DFT results

alpha-Ta2C in P-3m1 by PBEsol → lowest optical phonon frequency at Γ (imaginary shown as negative) 128.3 1/cm
Ba2PTaO6 in P4/mmm by LDA → lowest optical phonon frequency at Γ (imaginary shown as negative) -645.3 1/cm
Si-XII, under biaxial strain of -2% in the (0001) plane by PBEsol → lowest optical phonon frequency at Γ (imaginary shown as negative) 102.2 1/cm
Al3CuNiPt in P3m1 by MACE-MPA-0 (machine-learned potential) → lowest optical phonon frequency at Γ (imaginary shown as negative) 78.17 1/cm
SiGe in P3m1, under biaxial strain of +0.8% in the (0001) plane by GFN1-xTB (tight binding) → lowest optical phonon frequency at Γ (imaginary shown as negative) 48.40 1/cm
rock-salt SiC in Fm-3m, ε_biax = +3% in the (001) plane, all other strains zero by PBEsol → lowest optical phonon frequency at Γ (imaginary shown as negative) 244.5 1/cm
rock-salt YSe, under biaxial strain of -3% in the (001) plane by PBE → lowest optical phonon frequency at Γ (imaginary shown as negative) 185.5 1/cm
PdPtNi2 in P2/m by EAM (force field) → lowest optical phonon frequency at Γ (imaginary shown as negative) 72.72 1/cm
SnSi3Ge4 in P-4m2, [001] axis strained uniaxially by +0.8% by PET-MAD-S 1.6 (machine-learned potential) → lowest optical phonon frequency at Γ (imaginary shown as negative) 62.48 1/cm
HfSiCN in R3m by PBEsol → lowest optical phonon frequency at Γ (imaginary shown as negative) 176.9 1/cm
ZrAsBr, ultrathin sheet, +1% in-plane biaxial strain by PET-MAD-S 1.6 (machine-learned potential) → lowest optical phonon frequency at Γ (imaginary shown as negative) 91.47 1/cm
K3Ta2NbO9 in P4/mmm, +2.25% shear strain between [100] and [001] by PBEsol → lowest optical phonon frequency at Γ (imaginary shown as negative) -167.1 1/cm
W2SeTe3, ultrathin sheet by r²SCAN → lowest optical phonon frequency at Γ (imaginary shown as negative) 76.56 1/cm
γ-AlTi, under biaxial strain of -2.4% in the (100) plane by MACE-MPA-0 (machine-learned potential) → lowest optical phonon frequency at Γ (imaginary shown as negative) 246.9 1/cm
NiCoFe2 in R-3m by MEAM (force field) → lowest optical phonon frequency at Γ (imaginary shown as negative) 98.62 1/cm
IrRu in P-6m2, under biaxial strain of -2.4% in the (0001) plane by CHGNet 0.3.0 (machine-learned potential) → lowest optical phonon frequency at Γ (imaginary shown as negative) 109.8 1/cm
CuAu-type InCuSe2, under biaxial strain of -1% in the (001) plane by WC → lowest optical phonon frequency at Γ (imaginary shown as negative) 48.80 1/cm
GeSi2O6 in C2, +3% shear deformation between [010] and [100] by PBEsol → lowest optical phonon frequency at Γ (imaginary shown as negative) 116.6 1/cm
hcp Y in P6_3/mmc by PBEsol → lowest optical phonon frequency at Γ (imaginary shown as negative) 89.93 1/cm
In2PSb in P-4m2 by PBEsol → lowest optical phonon frequency at Γ (imaginary shown as negative) 32.44 1/cm
antiperovskite PbCa3O in Pm-3m by LDA (remark: doubtful) → lowest optical phonon frequency at Γ (imaginary shown as negative) 105.7 1/cm
PdMoGe in P4/nmm by MACE-MPA-0 (machine-learned potential) → lowest optical phonon frequency at Γ (imaginary shown as negative) 68.75 1/cm
RuSi in P2_13, using the FeSi cell parameters by PET-MAD-S 1.6+D3(BJ) (machine-learned potential) → lowest optical phonon frequency at Γ (imaginary shown as negative) 212.4 1/cm
Mg2Sb in Fm-3m by SevenNet-0 (machine-learned potential) → lowest optical phonon frequency at Γ (imaginary shown as negative) 144.6 1/cm
GaInP2 in P3m1, +3% shear deformation between [11-20] and [1-100] by CHGNet 0.3.0+D3(BJ) (machine-learned potential) → lowest optical phonon frequency at Γ (imaginary shown as negative) 29.97 1/cm
2H-AlP, under biaxial strain of -3.6% in the (11-20) plane by LDA → lowest optical phonon frequency at Γ (imaginary shown as negative) 86.59 1/cm
Al2PSb in P-4m2 by PET-OMat-S (machine-learned potential) → lowest optical phonon frequency at Γ (imaginary shown as negative) 95.91 1/cm
SnCSi in C2/m by PET-OMat-S (machine-learned potential) → lowest optical phonon frequency at Γ (imaginary shown as negative) 124.3 1/cm
LaSb2FeO6 in R3 by PET-OMat-S (machine-learned potential) (remark: doubtful: it relaxed to a cell whose proportions differ from the given one's by over 8%) → lowest optical phonon frequency at Γ (imaginary shown as negative) 41.01 1/cm
Zn2BeSe3 in Immm by MACE-MPA-0 (machine-learned potential) → lowest optical phonon frequency at Γ (imaginary shown as negative) -285.2 1/cm
Al4P2BiSb in Pmm2, +2.4% uniaxial strain along [010], other dimensions held by MACE-MPA-0 (machine-learned potential) → lowest optical phonon frequency at Γ (imaginary shown as negative) 56.97 1/cm
hexagonal NiS by SevenNet-l3i5 (machine-learned potential) → lowest optical phonon frequency at Γ (imaginary shown as negative) 98.54 1/cm